LaScB2Se6 (R-3) | MACE-MPA-0 (machine-learned potential) | VRH shear modulus G: 15.91 GPa | VRH Young's modulus: 43.21 GPa | elastic tensor component C11: 83.38 GPa | elastic tensor component C12: 45.66 GPa | elastic tensor component C13: 34.84 GPa | elastic tensor component C33: 65.05 GPa